* SiHCl₂* → SiCl₂* + H* on Ru(0001): r2SCAN+rVV10//rev-vdW-DF2 (remark: the same calculation in rev-vdW-DF2 missed its lab check) activation barrier from the adsorbed reactant 0.01 eV